Simulation summary

## ZnMnCr4Te8 [No. 216], T/K = 600
r2SCAN+rVV10 results
lattice thermal conductivity κL: 3.9 W m-1 K-1
κ_lat without phonon-isotope scattering: 4.0 W m-1 K-1
lattice thermal conductivity at a grain size of 100 nm: 2.3 W m-1 K-1
lattice thermal diffusivity: 2.5 mm²/s
constant-volume volumetric heat capacity ρc_v: 1.55 MJ/(m³ K)
specific-heat-weighted anharmonic phonon linewidth in percent of frequency: 2.2

## BaYInO4 [No. 14], T/K = 300
r²SCAN results
heat-carrier mean free path (median): 60 nm
median speed of heat-carrying phonons: 2.8 km/s
median τph (heat carriers): 19 ps

## CsPHSe3 [No. 12]
r2SCAN+rVV10 results
E_f: -0.57 eV atom⁻¹

## Na2SrMgBi2 [Pmc21], at 300 K
r2SCAN+rVV10 results
cutoff frequency for 50% of the phonon heat transport: 26 1/cm
cutoff frequency for 90% of the phonon heat transport: 72 1/cm

## NaTi2(PO4)3 [R-3c], holes
r2SCAN + SOC results
thermopower S with 1e+18 carriers/cm³ at 600 K: 676 μV/K
thermopower S with 1e+19 carriers/cm³ at 600 K: 478 μV/K
thermopower S with 1e+20 carriers/cm³ at 600 K: 281 μV/K
thermopower S with 1e+21 carriers/cm³ at 600 K: 99 μV/K

## BaSr2Sb2 [No. 164]
r2SCAN+rVV10 results
specific heat at constant volume at 298 K: 0.220 J/g·K

## fischesserite (Ag3AuSe2)
r²SCAN results
vibrational Helmholtz free energy at 50 K: 15 meV per atom
vibrational Helmholtz free energy at 100 K: 5 meV per atom
vibrational Helmholtz free energy at 200 K: -29 meV per atom
vibrational Helmholtz free energy at 298 K: -76 meV per atom
vibrational Helmholtz free energy at 600 K: -262 meV per atom
vibrational Helmholtz free energy at 1000 K: -569 meV per atom

## K-struvite (KMgPO4·6H2O)
HSE06 results
high-frequency dielectric constant ε∞: 2.18
index of refraction: 1.48
birefringence Δn: 0.006
normal-incidence reflectivity from ε∞: 0.037
electronic part of the polarisability (αel): 15.4 Å³ per formula unit

## dihafnium sulfide [No. 194]
r²SCAN results
ħω_ph at 50% of cumulative ρ(77 K): 13 meV

## Sr2MnO3F [No. 129]
r2SCAN+U results
remark: without LO-TO splitting
ω_max(Γ): 589 1/cm

## LiGa(NH2)4 [P21]
r²SCAN results
remark: signs depend on the cell's orientation
second-harmonic generation coefficient d16: 1.07 pm/V
second-harmonic generation coefficient d22: 0.55 pm/V
second-harmonic generation coefficient d14: 0.15 pm/V
second-harmonic generation coefficient d23: 0.02 pm/V

## ordered In0.5Al0.5N [No. 33]
r²SCAN results
mean linear CTE at room temperature: 3.6 ppm/°C
mean coefficient of linear thermal expansion from 300 to 1000 K: 5.2 ppm/°C
mean linear CTE at room temperature (full QHA): 3.7 ppm/°C
Gruneisen constant at room temperature: 0.82
thermal pressure coefficient γV at room temperature: 1.9 MPa/K
relative volume increase due to zero-point motion: 0.70 % of volume